DFT results

When FeRuRh10 (space group C2/m) is calculated with GGA-PBEsol (remark: not the ground state), the bulk elastic modulus is 284 GPa.